With AFQMC on cohesion (with the RPA's size correction), we obtain for Li2CaI4 (space group Cmmm) an atomisation energy per atom calculated with AFQMC of 3.174 eV/atom and a relative correlation contribution to the cohesive energy of 31 %.